Relaxed structures from a DFT study of CH2OH adsorbed on Mo(110) precovered with 12.5 CO per nm²

They can include metastable forms and reference structures, such as a clean host or a free molecule. Learned potentials proposed many of the starting structures, and made any amorphous part.

A slab (C15H3Mo64O15), relaxed in rev-vdW-DF2 with the first 32 atoms held:
97
Lattice="10.9074 0 0 -3.6358 10.2836 0 0 0 25" pbc="T T F"
Mo 0 0 6
Mo 2.727 0 6
Mo 5.454 0 6
Mo 8.181 0 6
Mo -0.909 2.571 6
Mo 1.818 2.571 6
Mo 4.545 2.571 6
Mo 7.272 2.571 6
Mo -1.818 5.142 6
Mo 0.909 5.142 6
Mo 3.636 5.142 6
Mo 6.363 5.142 6
Mo -2.727 7.713 6
Mo 0 7.713 6
Mo 2.727 7.713 6
Mo 5.454 7.713 6
Mo 0.909 1.285 8.226
Mo 3.636 1.285 8.226
Mo 6.363 1.285 8.226
Mo 9.089 1.285 8.226
Mo 0 3.856 8.226
Mo 2.727 3.856 8.226
Mo 5.454 3.856 8.226
Mo 8.181 3.856 8.226
Mo -0.909 6.427 8.226
Mo 1.818 6.427 8.226
Mo 4.545 6.427 8.226
Mo 7.272 6.427 8.226
Mo -1.818 8.998 8.226
Mo 0.909 8.998 8.226
Mo 3.636 8.998 8.226
Mo 6.363 8.998 8.226
Mo 5.438 0.021 10.438
Mo 10.894 0.019 10.439
Mo 0.017 7.699 10.431
Mo 5.467 7.693 10.435
Mo -0.898 2.559 10.458
Mo 1.817 2.586 10.474
Mo 4.554 2.562 10.46
Mo 7.27 2.587 10.473
Mo 3.636 5.125 10.477
Mo 6.35 5.15 10.453
Mo 9.093 5.126 10.469
Mo 0.899 5.152 10.456
Mo -2.709 7.729 10.452
Mo 2.742 7.726 10.454
Mo -0.925 10.272 10.453
Mo 4.526 10.268 10.455
Mo 8.18 3.849 12.633
Mo 2.725 3.854 12.637
Mo -1.82 8.993 12.619
Mo 0.906 8.991 12.623
Mo 3.635 9.002 12.613
Mo 6.359 9.001 12.621
Mo 0.915 1.249 12.716
Mo 3.647 1.321 12.683
Mo 6.366 1.257 12.715
Mo 9.106 1.322 12.686
Mo -0.921 6.44 12.705
Mo 1.808 6.394 12.685
Mo 7.262 6.396 12.678
Mo 4.536 6.458 12.718
Mo 0.009 3.855 12.775
Mo 5.454 3.857 12.778
C -1.154 4.537 14.344
C 1.099 3.235 14.415
C 6.577 3.237 14.393
C 4.299 4.476 14.39
C -1.691 7.232 14.367
C 3.824 7.257 14.437
C 1.544 0.436 14.46
C 6.989 0.446 14.461
C 4.164 1.559 14.641
C 9.59 1.605 14.644
C 1.197 6.207 14.617
C 6.585 6.222 14.566
C 0.817 9.016 14.673
C 6.3 9.056 14.67
O 1.413 3.139 15.54
O 6.89 3.155 15.526
O -1.455 4.639 15.485
O 3.989 4.578 15.517
O -1.87 7.463 15.526
O 1.716 0.146 15.579
O 7.161 0.166 15.581
O 3.635 7.543 15.554
O 6.443 6.13 15.723
O 4.311 1.679 15.782
O 9.722 1.741 15.786
O 1.021 6.102 15.758
O 0.777 9.013 15.824
O 6.287 9.058 15.822
H -2.113 6.593 16.856
H 7.752 4.582 17.122
O -2.201 6.27 17.825
C 8.135 5.153 17.973
H 8.051 4.798 19.004

A slab (C15H3Mo64O15), relaxed in rev-vdW-DF2 with the first 32 atoms held:
97
Lattice="10.9074 0 0 -3.6358 10.2836 0 0 0 25" pbc="T T F"
Mo 0 0 6
Mo 2.727 0 6
Mo 5.454 0 6
Mo 8.181 0 6
Mo -0.909 2.571 6
Mo 1.818 2.571 6
Mo 4.545 2.571 6
Mo 7.272 2.571 6
Mo -1.818 5.142 6
Mo 0.909 5.142 6
Mo 3.636 5.142 6
Mo 6.363 5.142 6
Mo -2.727 7.713 6
Mo 0 7.713 6
Mo 2.727 7.713 6
Mo 5.454 7.713 6
Mo 0.909 1.285 8.226
Mo 3.636 1.285 8.226
Mo 6.363 1.285 8.226
Mo 9.089 1.285 8.226
Mo 0 3.856 8.226
Mo 2.727 3.856 8.226
Mo 5.454 3.856 8.226
Mo 8.181 3.856 8.226
Mo -0.909 6.427 8.226
Mo 1.818 6.427 8.226
Mo 4.545 6.427 8.226
Mo 7.272 6.427 8.226
Mo -1.818 8.998 8.226
Mo 0.909 8.998 8.226
Mo 3.636 8.998 8.226
Mo 6.363 8.998 8.226
Mo 2.73 0.005 10.447
Mo -0.906 2.569 10.448
Mo 1.816 2.573 10.443
Mo 0.911 5.14 10.446
Mo 6.363 5.144 10.444
Mo -2.724 7.705 10.45
Mo -0.003 7.705 10.443
Mo 2.731 7.712 10.444
Mo 5.46 7.714 10.45
Mo -3.633 10.278 10.443
Mo 4.554 10.274 10.432
Mo 5.457 0.011 10.454
Mo 4.525 2.564 10.478
Mo 7.251 2.557 10.475
Mo -1.814 5.133 10.453
Mo 3.654 5.139 10.451
Mo 6.38 1.287 12.605
Mo 0.945 1.288 12.673
Mo 3.626 1.317 12.679
Mo 9.094 1.285 12.675
Mo 0.012 3.845 12.688
Mo 2.709 3.867 12.666
Mo 8.188 3.864 12.686
Mo -0.902 6.42 12.685
Mo 1.812 6.418 12.682
Mo 4.537 6.431 12.69
Mo 7.262 6.426 12.691
Mo -1.827 8.996 12.692
Mo 0.894 9.009 12.663
Mo 3.615 8.997 12.677
Mo 6.349 9.006 12.684
Mo 5.439 3.803 12.783
C 7.439 4.516 14.449
C 3.731 7.081 14.444
C -0.062 9.458 14.378
C 2.67 9.526 14.392
C 5.471 9.622 14.421
C 8.428 1.958 14.465
C 5.417 2.274 14.539
C -0.725 4.352 14.511
C 4.645 4.66 14.458
C -1.694 6.926 14.486
C 1.024 6.853 14.504
C 6.482 7.052 14.461
C -2.704 9.48 14.459
H 6.063 1.359 14.621
C 0.438 1.814 14.569
C 2.034 4.169 14.561
O 4.05 1.857 14.782
H 5.784 2.84 15.408
H 3.986 1.158 15.483
O -0.192 9.658 15.534
O 2.494 9.711 15.538
O 8.227 2.067 15.608
O 7.289 4.62 15.603
O 4.54 4.769 15.617
O -1.847 7.026 15.633
O 3.591 7.225 15.592
O 6.32 7.173 15.606
O -2.883 9.545 15.607
O 5.284 9.718 15.568
O 0.304 1.922 15.715
O 1.896 4.236 15.708
O -0.873 4.45 15.659
O 0.876 6.962 15.651

A slab (C15H3Mo64O15), relaxed in rev-vdW-DF2 with the first 32 atoms held:
97
Lattice="10.9074 0 0 -3.6358 10.2836 0 0 0 25" pbc="T T F"
Mo 0 0 6
Mo 2.727 0 6
Mo 5.454 0 6
Mo 8.181 0 6
Mo -0.909 2.571 6
Mo 1.818 2.571 6
Mo 4.545 2.571 6
Mo 7.272 2.571 6
Mo -1.818 5.142 6
Mo 0.909 5.142 6
Mo 3.636 5.142 6
Mo 6.363 5.142 6
Mo -2.727 7.713 6
Mo 0 7.713 6
Mo 2.727 7.713 6
Mo 5.454 7.713 6
Mo 0.909 1.285 8.226
Mo 3.636 1.285 8.226
Mo 6.363 1.285 8.226
Mo 9.089 1.285 8.226
Mo 0 3.856 8.226
Mo 2.727 3.856 8.226
Mo 5.454 3.856 8.226
Mo 8.181 3.856 8.226
Mo -0.909 6.427 8.226
Mo 1.818 6.427 8.226
Mo 4.545 6.427 8.226
Mo 7.272 6.427 8.226
Mo -1.818 8.998 8.226
Mo 0.909 8.998 8.226
Mo 3.636 8.998 8.226
Mo 6.363 8.998 8.226
Mo 2.723 0.003 10.449
Mo 1.813 2.574 10.446
Mo 4.536 2.578 10.436
Mo -1.818 5.145 10.449
Mo 3.628 5.137 10.449
Mo 6.359 5.138 10.446
Mo 2.724 7.709 10.441
Mo 5.435 7.708 10.441
Mo 8.179 7.712 10.445
Mo -3.632 10.281 10.439
Mo 5.472 0.017 10.473
Mo 8.199 0.01 10.472
Mo 7.267 2.562 10.46
Mo 9.993 2.562 10.455
Mo 0.903 5.148 10.452
Mo -0.006 7.721 10.452
Mo 6.357 1.279 12.613
Mo 6.382 8.994 12.644
Mo 9.098 1.247 12.679
Mo 0.875 1.287 12.678
Mo 3.631 1.284 12.677
Mo 8.196 3.845 12.68
Mo 0.006 3.859 12.694
Mo 2.741 3.853 12.682
Mo 5.473 3.857 12.682
Mo -0.916 6.435 12.687
Mo 1.824 6.426 12.69
Mo 4.555 6.434 12.689
Mo 7.278 6.437 12.68
Mo -1.83 9.007 12.69
Mo 0.9 8.99 12.686
Mo 3.643 9.044 12.754
C 3.607 3.228 14.422
C 6.403 3.342 14.414
C 5.346 5.782 14.448
C 4.461 8.178 14.414
C 1.657 8.335 14.444
C 7.307 0.322 14.537
C 4.309 0.61 14.461
C 0.863 3.366 14.467
C 9.101 3.473 14.46
C 2.596 5.793 14.461
C -0.135 5.929 14.492
C 8.045 6.08 14.526
C -1.092 8.507 14.514
C 7.069 8.77 14.527
C 1.44 0.783 14.562
H 6.65 1.219 14.664
O 8.632 0.822 14.828
H 9.127 0.183 15.384
H 3.316 9.993 15.376
O 4.509 0.501 15.604
O 3.786 3.127 15.569
O 6.559 3.164 15.559
O 1.046 3.31 15.615
O 9.264 3.359 15.605
O 5.482 5.645 15.597
O 2.757 5.675 15.606
O 0.02 5.835 15.639
O 4.574 8.12 15.583
O 1.817 8.236 15.597
O 1.584 0.68 15.708
O 8.191 6.006 15.675
O -0.944 8.412 15.662
O 7.178 8.757 15.688

A slab (C15H3Mo64O15), relaxed in rev-vdW-DF2 with the first 32 atoms held:
97
Lattice="10.9074 0 0 -3.6358 10.2836 0 0 0 25" pbc="T T F"
Mo 0 0 6
Mo 2.727 0 6
Mo 5.454 0 6
Mo 8.181 0 6
Mo -0.909 2.571 6
Mo 1.818 2.571 6
Mo 4.545 2.571 6
Mo 7.272 2.571 6
Mo -1.818 5.142 6
Mo 0.909 5.142 6
Mo 3.636 5.142 6
Mo 6.363 5.142 6
Mo -2.727 7.713 6
Mo 0 7.713 6
Mo 2.727 7.713 6
Mo 5.454 7.713 6
Mo 0.909 1.285 8.226
Mo 3.636 1.285 8.226
Mo 6.363 1.285 8.226
Mo 9.089 1.285 8.226
Mo 0 3.856 8.226
Mo 2.727 3.856 8.226
Mo 5.454 3.856 8.226
Mo 8.181 3.856 8.226
Mo -0.909 6.427 8.226
Mo 1.818 6.427 8.226
Mo 4.545 6.427 8.226
Mo 7.272 6.427 8.226
Mo -1.818 8.998 8.226
Mo 0.909 8.998 8.226
Mo 3.636 8.998 8.226
Mo 6.363 8.998 8.226
Mo 5.434 0.015 10.444
Mo 10.893 0.017 10.439
Mo 7.259 2.565 10.444
Mo 0.013 7.697 10.433
Mo 5.469 7.693 10.435
Mo 1.818 2.587 10.474
Mo 4.553 2.563 10.459
Mo 9.999 2.565 10.458
Mo 3.638 5.126 10.478
Mo 6.359 5.148 10.464
Mo 9.09 5.132 10.466
Mo 0.899 5.156 10.457
Mo -2.709 7.723 10.461
Mo 2.743 7.729 10.454
Mo -0.927 10.272 10.455
Mo 4.527 10.263 10.451
Mo 2.734 3.859 12.639
Mo -1.814 9.011 12.619
Mo 0.904 9.004 12.624
Mo 3.638 9.006 12.609
Mo 6.377 8.992 12.626
Mo 0.914 1.266 12.715
Mo 3.649 1.335 12.69
Mo 6.37 1.265 12.697
Mo 9.112 1.333 12.677
Mo 0.042 3.865 12.735
Mo 8.209 3.869 12.664
Mo -0.916 6.447 12.735
Mo 1.8 6.399 12.689
Mo 7.265 6.414 12.697
Mo 4.538 6.455 12.714
Mo 5.482 3.866 12.781
C -1.532 4.677 14.234
C 1.044 3.309 14.42
C 6.588 3.332 14.44
C 4.313 4.534 14.375
C 3.814 7.275 14.417
C -1.558 7.354 14.433
C 1.566 0.502 14.472
C 7.022 0.504 14.456
C 4.19 1.602 14.636
C 9.586 1.736 14.596
C 1.156 6.179 14.601
C 6.635 6.359 14.632
C 0.919 9.045 14.676
C 6.257 9.179 14.662
O -1.525 4.76 15.45
O 1.364 3.208 15.547
O 3.997 4.623 15.503
O -1.753 7.643 15.549
O 3.62 7.57 15.533
O 1.736 0.245 15.598
O 7.198 0.242 15.58
O 6.876 3.232 15.573
O 9.702 1.9 15.743
O 0.986 6.067 15.745
O 4.337 1.726 15.777
O 6.488 6.267 15.777
O 0.921 9.053 15.827
O 6.226 9.229 15.814
H 8.967 4.212 16.763
H 0.115 3.778 17.353
O 9.016 3.906 17.761
C -0.7 3.652 18.078
H -0.528 3.299 19.099
